Relaxed structures from a DFT study of S on Ta's site at the 1/2⟨111⟩ edge dislocation in Ta (Im-3m)

They can include metastable forms and reference structures, such as a clean host or a free molecule. Learned potentials proposed many of the starting structures, and made any amorphous part.

The defect in the dipole's cell (STa413), relaxed in PBEsol with the first 229 atoms held:
414
Lattice="32.7401 0 0 0.522 27.8847 -2.6796 0 0 8.0389" pbc="T T T"
Ta 11.855 17.828 -1.352
Ta 14.636 17.769 -1.359
Ta 6.124 22.392 -1.351
Ta 14.77 22.425 -1.352
Ta 9.01 22.459 -1.354
Ta 11.891 22.471 -1.352
Ta 20.839 26.683 -1.354
Ta 3.021 26.77 -1.357
Ta 6.016 26.922 -1.368
Ta 8.977 27.024 -1.365
Ta 6.289 17.736 -1.341
Ta 9.064 17.816 -1.35
Ta 32.755 26.607 -1.344
Ta 17.841 26.846 -1.341
Ta 11.919 27.045 -1.347
Ta 14.866 26.98 -1.337
Ta 6.184 5.792 -0.051
Ta 9.29 5.956 -0.074
Ta 5.526 10.532 -0.064
Ta 8.22 10.731 -0.057
Ta 27.271 0.84 -0.009
Ta 24.329 0.877 -0.025
Ta 30.217 0.892 0.003
Ta 0.45 1.016 0.001
Ta 21.366 0.99 -0.026
Ta 18.372 1.148 -0.014
Ta 3.452 1.175 -0.011
Ta 6.456 1.334 -0.024
Ta 15.372 1.312 -0.002
Ta 9.433 1.44 -0.022
Ta 12.394 1.43 0
Ta 24.4 5.441 -0.013
Ta 30.16 5.448 -0.01
Ta 0.31 5.53 -0.017
Ta 21.514 5.519 -0.007
Ta 3.221 5.647 -0.031
Ta 18.609 5.633 0.006
Ta 15.654 5.775 0.022
Ta 16.301 10.52 0.037
Ta 13.612 10.721 0.035
Ta 10.917 10.816 -0.008
Ta 8.166 15.443 -0.017
Ta 13.68 15.44 -0.005
Ta 10.923 15.487 -0.01
Ta 8.097 20.133 -0.005
Ta 13.757 20.134 -0.019
Ta 16.574 20.053 -0.031
Ta 10.927 20.164 -0.012
Ta 5.075 24.625 -0.025
Ta 16.786 24.638 0.001
Ta 8.014 24.724 -0.022
Ta 13.852 24.733 -0.004
Ta 10.933 24.766 -0.014
Ta 12.561 5.95 0.053
Ta 7.46 8.271 1.176
Ta 10.058 8.4 1.231
Ta 26.304 3.124 1.326
Ta 29.222 3.143 1.336
Ta 23.382 3.18 1.318
Ta 32.152 3.226 1.341
Ta 20.44 3.291 1.316
Ta 2.375 3.358 1.334
Ta 17.459 3.445 1.331
Ta 5.379 3.523 1.317
Ta 14.437 3.62 1.349
Ta 8.407 3.675 1.308
Ta 11.422 3.705 1.332
Ta 4.8 8.064 1.252
Ta 7.261 13.045 1.297
Ta 10 13.134 1.318
Ta 15.557 17.735 1.316
Ta 7.211 17.77 1.335
Ta 9.994 17.827 1.328
Ta 12.784 17.816 1.326
Ta 7.087 22.419 1.327
Ta 15.732 22.398 1.326
Ta 9.971 22.469 1.326
Ta 12.85 22.462 1.329
Ta 21.84 26.627 1.321
Ta 1.018 26.662 1.331
Ta 4.022 26.824 1.318
Ta 18.84 26.792 1.334
Ta 15.854 26.941 1.343
Ta 7.006 26.964 1.311
Ta 9.959 27.041 1.319
Ta 12.899 27.032 1.338
Ta 17.931 8 1.388
Ta 15.235 8.176 1.435
Ta 15.479 12.982 1.357
Ta 12.756 13.113 1.352
Ta 12.629 8.385 1.503
Ta 4.202 5.692 2.644
Ta 7.202 5.856 2.614
Ta 10.363 5.958 2.646
Ta 6.424 10.602 2.617
Ta 9.121 10.777 2.63
Ta 28.251 0.848 2.677
Ta 22.357 0.944 2.652
Ta 25.311 0.855 2.658
Ta 31.204 0.927 2.684
Ta 1.449 1.067 2.677
Ta 19.371 1.094 2.661
Ta 4.454 1.229 2.664
Ta 16.371 1.258 2.674
Ta 7.45 1.376 2.654
Ta 13.385 1.398 2.68
Ta 10.42 1.453 2.664
Ta 22.477 5.488 2.669
Ta 31.122 5.47 2.668
Ta 1.277 5.566 2.659
Ta 19.581 5.592 2.681
Ta 16.645 5.724 2.694
Ta 13.601 5.907 2.734
Ta 17.199 10.456 2.713
Ta 14.51 10.66 2.716
Ta 11.815 10.803 2.696
Ta 6.336 15.366 2.664
Ta 14.595 15.405 2.675
Ta 9.084 15.467 2.664
Ta 11.843 15.481 2.672
Ta 6.216 20.083 2.682
Ta 9.04 20.15 2.671
Ta 14.699 20.112 2.657
Ta 11.871 20.161 2.666
Ta 3.096 24.533 2.661
Ta 17.771 24.595 2.679
Ta 6.058 24.664 2.655
Ta 8.988 24.746 2.66
Ta 14.828 24.707 2.678
Ta 11.906 24.763 2.67
Ta 8.321 8.349 3.827
Ta 5.696 8.124 3.917
Ta 27.276 3.122 4.009
Ta 21.424 3.248 3.995
Ta 24.357 3.154 4
Ta 30.196 3.165 4.017
Ta 0.395 3.265 4.02
Ta 3.371 3.411 4.008
Ta 18.457 3.39 4.005
Ta 6.389 3.582 3.99
Ta 15.448 3.561 4.022
Ta 9.412 3.696 3.997
Ta 12.428 3.689 4.02
Ta 2.975 7.963 3.957
Ta 10.906 8.393 4.021
Ta 5.456 12.93 3.983
Ta 16.379 12.921 4.033
Ta 8.17 13.087 3.979
Ta 10.92 13.139 4.009
Ta 13.668 13.081 4.038
Ta 8.136 17.797 4.011
Ta 10.925 17.831 4.008
Ta 13.711 17.797 4.004
Ta 5.159 22.36 4.012
Ta 8.049 22.442 4.005
Ta 13.809 22.446 4.009
Ta 16.695 22.367 4.003
Ta 10.931 22.473 4.006
Ta 2.019 26.716 4.007
Ta 19.839 26.737 4.01
Ta 5.021 26.875 3.994
Ta 16.845 26.896 4.022
Ta 7.993 26.998 3.992
Ta 10.939 27.048 4.005
Ta 13.882 27.01 4.021
Ta 18.849 7.953 4.055
Ta 16.126 8.109 4.093
Ta 13.497 8.335 4.184
Ta 26.291 0.843 5.343
Ta 23.344 0.906 5.332
Ta 20.37 1.039 5.337
Ta 17.372 1.202 5.349
Ta 5.456 1.284 5.339
Ta 8.444 1.413 5.335
Ta 23.439 5.462 5.347
Ta 32.085 5.498 5.346
Ta 2.246 5.605 5.333
Ta 5.189 5.74 5.317
Ta 8.249 5.922 5.276
Ta 4.627 10.466 5.299
Ta 7.32 10.672 5.3
Ta 10.018 10.806 5.327
Ta 7.25 15.409 5.342
Ta 10.004 15.482 5.346
Ta 12.814 20.15 5.343
Ta 15.638 20.085 5.333
Ta 9.983 20.16 5.349
Ta 4.088 24.581 5.337
Ta 7.038 24.697 5.336
Ta 9.961 24.76 5.342
Ta 29.233 0.866 5.36
Ta 32.195 0.968 5.363
Ta 2.45 1.121 5.352
Ta 11.407 1.449 5.353
Ta 14.378 1.357 5.36
Ta 20.549 5.554 5.356
Ta 17.63 5.677 5.368
Ta 14.644 5.837 5.394
Ta 11.507 5.959 5.377
Ta 15.404 10.589 5.397
Ta 12.712 10.77 5.39
Ta 15.508 15.362 5.352
Ta 12.762 15.465 5.354
Ta 7.156 20.11 5.358
Ta 18.76 24.547 5.355
Ta 15.805 24.675 5.359
Ta 12.879 24.753 5.352
Ta 9.189 8.391 6.52
Ta 3.892 8.011 6.624
Ta 6.586 8.191 6.572
Ta 25.331 3.135 6.682
Ta 28.249 3.129 6.692
Ta 22.405 3.211 6.675
Ta 31.172 3.193 6.699
Ta 1.382 3.31 6.697
Ta 19.451 3.338 6.679
Ta 4.373 3.466 6.682
Ta 16.456 3.501 6.696
Ta 7.401 3.637 6.664
Ta 10.419 3.708 6.684
Ta 13.432 3.663 6.708
Ta 19.771 7.909 6.722
Ta 6.357 12.991 6.659
Ta 14.575 13.037 6.719
Ta 9.083 13.117 6.666
Ta 11.839 13.132 6.7
Ta 17.023 8.051 6.76
Ta 14.357 8.252 6.83
Ta 11.758 8.401 6.805
Ta 25.465 17.155 -1.36
Ta 22.814 17.279 -1.412
Ta 20.116 17.472 -1.396
Ta 17.391 17.643 -1.374
Ta 23.603 22.037 -1.412
Ta 20.585 22.207 -1.377
Ta 17.661 22.333 -1.362
Ta 23.838 26.529 -1.359
Ta 28.131 17.126 -1.323
Ta 30.822 17.261 -1.3
Ta 0.798 17.438 -1.305
Ta 3.524 17.605 -1.32
Ta 26.888 21.957 -1.258
Ta 30.04 22.007 -1.252
Ta 33.029 22.145 -1.313
Ta 3.221 22.278 -1.336
Ta 26.816 26.442 -1.346
Ta 29.774 26.481 -1.332
Ta 24.652 19.586 -0.188
Ta 27.29 14.741 -0.066
Ta 22.041 19.76 -0.111
Ta 19.347 19.925 -0.067
Ta 27.278 5.414 -0.014
Ta 24.494 10.097 -0.02
Ta 27.283 10.05 -0.032
Ta 30.082 10.08 -0.029
Ta 21.733 10.194 -0.003
Ta 32.845 10.2 -0.032
Ta 19.002 10.34 0.02
Ta 2.829 10.35 -0.049
Ta 24.557 14.818 -0.045
Ta 30.029 14.803 -0.009
Ta 21.847 14.961 -0.039
Ta 32.731 14.982 0.009
Ta 19.142 15.142 -0.025
Ta 2.694 15.159 0.004
Ta 5.419 15.322 -0.012
Ta 16.421 15.31 -0.011
Ta 2.461 19.921 0.04
Ta 5.268 20.046 0.007
Ta 25.799 24.219 0
Ta 28.812 24.175 0.034
Ta 22.777 24.318 -0.024
Ta 31.832 24.309 0.013
Ta 2.102 24.477 -0.009
Ta 19.758 24.494 -0.01
Ta 27.211 19.464 0.139
Ta 32.45 19.774 0.09
Ta 29.794 19.566 0.231
Ta 26.334 7.723 1.322
Ta 29.169 7.732 1.316
Ta 23.507 7.778 1.333
Ta 31.998 7.804 1.311
Ta 2.056 7.919 1.289
Ta 26.373 12.391 1.295
Ta 29.148 12.365 1.281
Ta 23.616 12.496 1.313
Ta 31.88 12.524 1.323
Ta 20.89 12.626 1.328
Ta 1.853 12.696 1.319
Ta 18.184 12.799 1.344
Ta 4.553 12.874 1.309
Ta 26.38 17.091 1.292
Ta 23.706 17.241 1.302
Ta 21.014 17.409 1.294
Ta 18.3 17.59 1.299
Ta 24.591 22.023 1.286
Ta 21.561 22.164 1.296
Ta 4.189 22.317 1.338
Ta 18.632 22.295 1.316
Ta 27.799 26.432 1.344
Ta 24.836 26.486 1.322
Ta 30.761 26.508 1.345
Ta 20.699 7.87 1.351
Ta 29.058 17.079 1.366
Ta 31.729 17.31 1.401
Ta 1.696 17.498 1.373
Ta 4.439 17.655 1.352
Ta 31.039 22.033 1.409
Ta 1.271 22.183 1.365
Ta 27.931 21.839 1.486
Ta 22.902 19.678 2.544
Ta 25.492 19.667 2.508
Ta 1.017 10.245 2.644
Ta 3.729 10.408 2.624
Ta 28.252 14.637 2.594
Ta 25.483 14.761 2.62
Ta 22.763 14.914 2.639
Ta 20.253 19.875 2.606
Ta 17.5 20.012 2.64
Ta 25.358 5.426 2.664
Ta 28.238 5.416 2.666
Ta 28.218 10.045 2.65
Ta 25.421 10.07 2.655
Ta 31.006 10.112 2.657
Ta 22.647 10.159 2.671
Ta 19.905 10.287 2.694
Ta 30.941 14.847 2.693
Ta 0.895 15.041 2.689
Ta 20.046 15.082 2.655
Ta 3.603 15.219 2.679
Ta 17.326 15.255 2.665
Ta 3.388 19.967 2.704
Ta 26.813 24.17 2.674
Ta 29.812 24.194 2.713
Ta 23.784 24.28 2.666
Ta 20.757 24.439 2.667
Ta 32.844 24.364 2.685
Ta 0.59 19.82 2.751
Ta 30.578 19.628 2.856
Ta 27.969 19.211 2.999
S 27.328 16.613 3.673
Ta 24.839 17.239 3.948
Ta 27.281 7.718 3.998
Ta 0.192 7.841 3.987
Ta 21.634 7.837 4.023
Ta 24.45 7.755 4.009
Ta 30.114 7.751 3.995
Ta 27.294 12.374 3.983
Ta 30.052 12.429 3.991
Ta 24.546 12.463 3.987
Ta 21.809 12.585 3.999
Ta 32.782 12.587 4.008
Ta 19.088 12.745 4.019
Ta 2.752 12.756 3.994
Ta 21.963 17.342 3.965
Ta 19.221 17.531 3.975
Ta 2.606 17.553 4.045
Ta 5.359 17.696 4.023
Ta 16.482 17.689 3.992
Ta 25.679 21.997 4.049
Ta 22.58 22.098 3.968
Ta 2.253 22.233 4.029
Ta 19.606 22.252 3.993
Ta 28.787 26.45 4.025
Ta 25.827 26.456 4.003
Ta 22.838 26.576 4
Ta 31.76 26.556 4.021
Ta 29.866 17.161 4.096
Ta 32.623 17.369 4.067
Ta 28.906 21.892 4.107
Ta 32.035 22.091 4.058
Ta 23.802 19.601 5.164
Ta 26.317 5.416 5.344
Ta 29.198 5.429 5.347
Ta 23.576 10.127 5.342
Ta 26.354 10.058 5.33
Ta 29.148 10.065 5.331
Ta 31.925 10.157 5.333
Ta 1.924 10.299 5.317
Ta 26.387 14.779 5.314
Ta 23.688 14.887 5.295
Ta 20.957 15.022 5.32
Ta 18.234 15.201 5.338
Ta 21.162 19.816 5.27
Ta 18.428 19.969 5.307
Ta 21.763 24.378 5.342
Ta 20.821 10.24 5.363
Ta 18.101 10.398 5.387
Ta 29.12 14.759 5.353
Ta 31.818 14.929 5.369
Ta 1.794 15.098 5.367
Ta 4.511 15.272 5.352
Ta 26.367 19.572 5.379
Ta 1.541 19.877 5.407
Ta 4.333 20.009 5.371
Ta 24.793 24.247 5.357
Ta 27.818 24.183 5.37
Ta 30.837 24.265 5.375
Ta 1.109 24.425 5.354
Ta 31.574 19.699 5.457
Ta 28.955 19.584 5.657
Ta 25.392 7.739 6.685
Ta 28.225 7.724 6.676
Ta 22.569 7.805 6.697
Ta 31.055 7.777 6.672
Ta 1.125 7.879 6.659
Ta 25.445 12.423 6.668
Ta 28.206 12.406 6.655
Ta 22.712 12.532 6.671
Ta 30.967 12.487 6.679
Ta 0.951 12.643 6.683
Ta 19.993 12.683 6.69
Ta 3.653 12.814 6.671
Ta 17.284 12.859 6.707

The defect in the dipole's cell (STa413), relaxed in PBEsol with the first 228 atoms held:
414
Lattice="32.7401 0 0 0.522 27.8847 -2.6796 0 0 8.0389" pbc="T T T"
Ta 25.494 17.116 -1.394
Ta 26.711 21.93 -1.378
Ta 26.803 26.438 -1.357
Ta 23.833 26.528 -1.364
Ta 3.021 26.77 -1.357
Ta 28.187 17.083 -1.33
Ta 30.885 17.22 -1.304
Ta 0.838 17.426 -1.303
Ta 29.965 21.97 -1.281
Ta 33.022 22.151 -1.322
Ta 29.767 26.477 -1.339
Ta 32.755 26.607 -1.344
Ta 24.707 19.549 -0.19
Ta 6.184 5.792 -0.051
Ta 9.29 5.956 -0.074
Ta 5.526 10.532 -0.064
Ta 27.271 0.84 -0.009
Ta 24.329 0.877 -0.025
Ta 30.217 0.892 0.003
Ta 0.45 1.016 0.001
Ta 21.366 0.99 -0.026
Ta 3.452 1.175 -0.011
Ta 24.4 5.441 -0.013
Ta 27.278 5.415 -0.011
Ta 30.16 5.448 -0.01
Ta 0.31 5.53 -0.017
Ta 21.514 5.519 -0.007
Ta 3.221 5.647 -0.031
Ta 18.609 5.633 0.006
Ta 15.654 5.775 0.022
Ta 24.496 10.09 -0.008
Ta 27.282 10.057 -0.012
Ta 30.071 10.093 -0.016
Ta 21.73 10.191 0.004
Ta 32.836 10.195 -0.029
Ta 2.827 10.346 -0.049
Ta 18.999 10.337 0.022
Ta 27.287 14.749 -0.013
Ta 24.538 14.805 -0.042
Ta 30.036 14.803 0.017
Ta 32.749 14.962 0.012
Ta 27.296 19.495 -0.019
Ta 25.784 24.198 -0.024
Ta 28.8 24.193 -0.001
Ta 31.823 24.31 0.005
Ta 12.561 5.95 0.053
Ta 32.509 19.768 0.077
Ta 29.882 19.544 0.167
Ta 7.46 8.271 1.176
Ta 10.058 8.4 1.231
Ta 26.304 3.124 1.326
Ta 29.222 3.143 1.336
Ta 23.382 3.18 1.318
Ta 32.152 3.226 1.341
Ta 20.44 3.291 1.316
Ta 2.375 3.358 1.334
Ta 17.459 3.445 1.331
Ta 5.379 3.523 1.317
Ta 8.407 3.675 1.308
Ta 26.337 7.727 1.329
Ta 29.168 7.74 1.324
Ta 23.509 7.775 1.338
Ta 31.992 7.807 1.313
Ta 2.052 7.918 1.29
Ta 4.8 8.064 1.252
Ta 26.363 12.407 1.323
Ta 29.122 12.422 1.332
Ta 23.611 12.481 1.321
Ta 31.87 12.525 1.331
Ta 20.884 12.626 1.33
Ta 1.853 12.686 1.319
Ta 26.391 17.084 1.301
Ta 23.695 17.224 1.28
Ta 24.613 21.978 1.26
Ta 27.791 26.436 1.332
Ta 24.826 26.488 1.315
Ta 30.761 26.514 1.341
Ta 1.018 26.662 1.331
Ta 20.7 7.869 1.353
Ta 17.931 8 1.388
Ta 15.235 8.176 1.435
Ta 29.084 17.113 1.366
Ta 31.781 17.29 1.379
Ta 27.856 21.93 1.352
Ta 31.011 22.037 1.38
Ta 1.268 22.199 1.351
Ta 12.629 8.385 1.503
Ta 25.575 19.501 2.494
Ta 4.202 5.692 2.644
Ta 7.202 5.856 2.614
Ta 10.363 5.958 2.646
Ta 1.011 10.242 2.645
Ta 3.728 10.404 2.624
Ta 6.424 10.602 2.617
Ta 25.45 14.774 2.645
Ta 22.727 14.903 2.638
Ta 23.775 24.265 2.647
Ta 28.251 0.848 2.677
Ta 22.357 0.944 2.652
Ta 25.311 0.855 2.658
Ta 31.204 0.927 2.684
Ta 1.449 1.067 2.677
Ta 4.454 1.229 2.664
Ta 25.359 5.426 2.667
Ta 28.238 5.42 2.67
Ta 22.477 5.488 2.669
Ta 31.122 5.47 2.668
Ta 1.277 5.566 2.659
Ta 19.581 5.592 2.681
Ta 16.645 5.724 2.694
Ta 13.601 5.907 2.734
Ta 25.423 10.071 2.669
Ta 28.213 10.061 2.667
Ta 30.996 10.12 2.661
Ta 22.649 10.151 2.679
Ta 19.905 10.285 2.695
Ta 28.207 14.755 2.678
Ta 30.944 14.846 2.698
Ta 0.909 15.026 2.688
Ta 0.666 19.828 2.743
Ta 26.79 24.183 2.664
Ta 29.805 24.215 2.688
Ta 32.833 24.369 2.678
Ta 28.145 19.488 2.77
Ta 30.743 19.623 2.818
Ta 8.321 8.349 3.827
Ta 5.696 8.124 3.917
Ta 25.653 21.937 3.944
Ta 27.276 3.122 4.009
Ta 21.424 3.248 3.995
Ta 24.357 3.154 4
Ta 30.196 3.165 4.017
Ta 0.395 3.265 4.02
Ta 3.371 3.411 4.008
Ta 18.457 3.39 4.005
Ta 6.389 3.582 3.99
Ta 15.448 3.561 4.022
Ta 27.281 7.724 4.008
Ta 0.189 7.84 3.988
Ta 21.633 7.833 4.026
Ta 24.45 7.754 4.015
Ta 30.111 7.757 4.001
Ta 2.975 7.963 3.957
Ta 10.906 8.393 4.021
Ta 24.526 12.447 4
Ta 27.283 12.402 4.006
Ta 30.04 12.447 4.013
Ta 21.789 12.573 4.006
Ta 32.78 12.575 4.008
Ta 2.755 12.745 3.994
Ta 27.288 17.072 4.005
Ta 24.593 17.164 3.961
Ta 32.027 22.1 4.046
Ta 28.777 26.449 4.018
Ta 25.816 26.456 3.996
Ta 22.84 26.574 3.997
Ta 31.755 26.557 4.019
Ta 2.019 26.716 4.007
Ta 18.849 7.953 4.055
Ta 16.126 8.109 4.093
Ta 29.986 17.161 4.052
Ta 32.679 17.36 4.059
Ta 28.924 21.933 4.071
Ta 13.497 8.335 4.184
Ta 26.445 19.487 5.234
Ta 26.291 0.843 5.343
Ta 23.344 0.906 5.332
Ta 20.37 1.039 5.337
Ta 26.318 5.417 5.347
Ta 29.198 5.43 5.35
Ta 23.439 5.462 5.347
Ta 32.085 5.498 5.346
Ta 2.246 5.605 5.333
Ta 5.189 5.74 5.317
Ta 8.249 5.922 5.276
Ta 26.352 10.06 5.348
Ta 29.143 10.073 5.346
Ta 31.918 10.155 5.336
Ta 1.921 10.292 5.318
Ta 4.627 10.466 5.299
Ta 23.631 14.848 5.316
Ta 26.367 14.756 5.335
Ta 24.78 24.224 5.327
Ta 29.233 0.866 5.36
Ta 32.195 0.968 5.363
Ta 2.45 1.121 5.352
Ta 20.549 5.554 5.356
Ta 17.63 5.677 5.368
Ta 14.644 5.837 5.394
Ta 11.507 5.959 5.377
Ta 23.571 10.117 5.355
Ta 20.815 10.236 5.369
Ta 18.097 10.394 5.388
Ta 29.124 14.773 5.369
Ta 31.848 14.901 5.376
Ta 1.809 15.088 5.364
Ta 27.793 24.181 5.35
Ta 30.811 24.254 5.37
Ta 1.099 24.425 5.352
Ta 29.014 19.499 5.517
Ta 31.619 19.701 5.46
Ta 9.189 8.391 6.52
Ta 3.892 8.011 6.624
Ta 6.586 8.191 6.572
Ta 25.331 3.135 6.682
Ta 28.249 3.129 6.692
Ta 22.405 3.211 6.675
Ta 31.172 3.193 6.699
Ta 1.382 3.31 6.697
Ta 19.451 3.338 6.679
Ta 4.373 3.466 6.682
Ta 16.456 3.501 6.696
Ta 7.401 3.637 6.664
Ta 25.393 7.737 6.691
Ta 28.225 7.728 6.686
Ta 22.569 7.802 6.701
Ta 31.052 7.78 6.677
Ta 1.123 7.877 6.66
Ta 19.771 7.909 6.722
Ta 25.444 12.422 6.681
Ta 28.203 12.407 6.689
Ta 22.698 12.524 6.682
Ta 30.956 12.482 6.692
Ta 0.948 12.629 6.683
Ta 3.656 12.804 6.67
Ta 17.023 8.051 6.76
Ta 14.357 8.252 6.83
Ta 11.758 8.401 6.805
Ta 22.802 17.296 -1.403
Ta 20.106 17.488 -1.395
Ta 17.402 17.649 -1.382
Ta 11.903 17.863 -1.375
Ta 23.568 22.045 -1.401
Ta 20.571 22.206 -1.377
Ta 17.653 22.317 -1.37
Ta 20.841 26.681 -1.354
Ta 6.015 26.919 -1.368
Ta 8.977 27.021 -1.368
Ta 11.921 27.045 -1.351
Ta 3.547 17.599 -1.321
Ta 6.296 17.736 -1.337
Ta 14.686 17.697 -1.317
Ta 9.088 17.815 -1.35
Ta 3.227 22.284 -1.336
Ta 6.133 22.388 -1.346
Ta 9.021 22.449 -1.348
Ta 11.891 22.486 -1.337
Ta 14.795 22.455 -1.34
Ta 17.848 26.845 -1.341
Ta 14.873 26.979 -1.336
Ta 8.22 10.73 -0.057
Ta 22.075 19.775 -0.101
Ta 19.347 19.93 -0.071
Ta 16.549 20.038 -0.06
Ta 13.742 20.102 -0.086
Ta 18.373 1.146 -0.014
Ta 6.457 1.331 -0.025
Ta 15.373 1.31 -0.001
Ta 9.434 1.44 -0.024
Ta 12.395 1.432 -0.002
Ta 16.301 10.518 0.039
Ta 13.611 10.72 0.035
Ta 10.917 10.819 -0.008
Ta 21.825 14.967 -0.039
Ta 2.71 15.147 0.002
Ta 19.129 15.143 -0.024
Ta 5.425 15.318 -0.013
Ta 16.42 15.302 -0.001
Ta 8.17 15.442 -0.021
Ta 13.672 15.432 0.007
Ta 10.931 15.498 -0.018
Ta 2.493 19.927 0.039
Ta 5.286 20.05 0.014
Ta 8.101 20.123 -0.002
Ta 10.901 20.159 0.019
Ta 22.762 24.321 -0.027
Ta 2.101 24.479 -0.013
Ta 19.755 24.493 -0.008
Ta 5.077 24.623 -0.024
Ta 16.794 24.633 0.001
Ta 8.018 24.721 -0.021
Ta 13.848 24.732 -0.004
Ta 10.933 24.771 -0.01
Ta 14.438 3.62 1.348
Ta 11.422 3.704 1.331
Ta 18.176 12.8 1.345
Ta 4.557 12.867 1.307
Ta 7.266 13.046 1.298
Ta 10.002 13.135 1.312
Ta 21.002 17.432 1.282
Ta 18.295 17.599 1.296
Ta 15.553 17.728 1.334
Ta 7.217 17.764 1.339
Ta 10.005 17.819 1.319
Ta 12.79 17.83 1.321
Ta 21.558 22.158 1.299
Ta 4.198 22.323 1.338
Ta 18.618 22.288 1.307
Ta 7.097 22.414 1.335
Ta 12.856 22.445 1.309
Ta 15.727 22.394 1.319
Ta 9.979 22.469 1.325
Ta 21.84 26.625 1.322
Ta 4.023 26.823 1.319
Ta 18.841 26.788 1.333
Ta 15.859 26.941 1.344
Ta 7.006 26.962 1.311
Ta 9.96 27.038 1.318
Ta 12.903 27.03 1.337
Ta 15.477 12.979 1.365
Ta 12.757 13.118 1.353
Ta 1.737 17.488 1.373
Ta 4.458 17.649 1.351
Ta 9.122 10.776 2.629
Ta 22.967 19.709 2.558
Ta 20.263 19.886 2.601
Ta 17.492 20.009 2.641
Ta 11.882 20.149 2.647
Ta 14.718 20.106 2.594
Ta 19.373 1.093 2.662
Ta 16.373 1.258 2.673
Ta 7.45 1.376 2.654
Ta 13.387 1.398 2.678
Ta 10.42 1.451 2.663
Ta 17.199 10.456 2.714
Ta 14.509 10.66 2.717
Ta 11.815 10.805 2.696
Ta 20.027 15.09 2.65
Ta 3.615 15.207 2.678
Ta 17.319 15.259 2.671
Ta 6.336 15.363 2.664
Ta 14.591 15.415 2.69
Ta 9.087 15.461 2.66
Ta 11.853 15.488 2.671
Ta 3.419 19.971 2.706
Ta 6.223 20.079 2.69
Ta 9.051 20.136 2.686
Ta 20.751 24.436 2.664
Ta 3.099 24.531 2.663
Ta 17.77 24.589 2.68
Ta 6.06 24.662 2.654
Ta 8.989 24.743 2.659
Ta 14.835 24.716 2.667
Ta 11.914 24.764 2.662
Ta 9.413 3.696 3.996
Ta 12.428 3.688 4.019
Ta 19.079 12.742 4.02
Ta 5.456 12.93 3.983
Ta 16.378 12.919 4.039
Ta 8.17 13.082 3.978
Ta 10.919 13.143 4.007
Ta 13.666 13.089 4.042
Ta 21.901 17.365 3.958
Ta 2.639 17.546 4.046
Ta 19.197 17.554 3.968
Ta 5.373 17.691 4.025
Ta 16.447 17.699 3.999
Ta 8.136 17.793 4.02
Ta 10.897 17.79 3.984
Ta 22.553 22.107 3.971
Ta 2.251 22.243 4.028
Ta 19.585 22.247 3.986
Ta 16.672 22.349 3.999
Ta 5.168 22.359 4.014
Ta 8.055 22.433 4.012
Ta 10.918 22.499 3.987
Ta 13.826 22.465 3.984
Ta 19.843 26.734 4.01
Ta 5.021 26.874 3.995
Ta 16.85 26.894 4.026
Ta 7.993 26.996 3.991
Ta 10.939 27.046 4.004
Ta 13.883 27.011 4.023
Ta 13.694 17.845 4.053
S 12.472 20.642 5.068
Ta 23.842 19.631 5.202
Ta 17.376 1.202 5.348
Ta 5.457 1.283 5.339
Ta 8.444 1.413 5.333
Ta 7.321 10.672 5.3
Ta 10.02 10.808 5.326
Ta 20.927 15.027 5.324
Ta 18.226 15.204 5.34
Ta 7.254 15.408 5.342
Ta 10.012 15.478 5.348
Ta 21.17 19.833 5.269
Ta 18.401 19.969 5.307
Ta 15.548 20.058 5.332
Ta 21.753 24.381 5.337
Ta 4.092 24.579 5.339
Ta 7.044 24.692 5.336
Ta 15.806 24.673 5.349
Ta 9.965 24.76 5.345
Ta 11.407 1.449 5.354
Ta 14.38 1.357 5.358
Ta 15.403 10.588 5.399
Ta 12.711 10.771 5.39
Ta 4.518 15.262 5.353
Ta 15.508 15.345 5.351
Ta 12.767 15.489 5.357
Ta 1.576 19.88 5.411
Ta 4.352 20.013 5.377
Ta 7.16 20.103 5.363
Ta 9.998 20.144 5.357
Ta 18.756 24.541 5.355
Ta 12.883 24.753 5.35
Ta 10.419 3.707 6.684
Ta 13.432 3.662 6.706
Ta 19.982 12.681 6.694
Ta 17.281 12.851 6.71
Ta 6.359 12.993 6.659
Ta 14.577 13.033 6.724
Ta 9.084 13.118 6.662
Ta 11.841 13.141 6.697
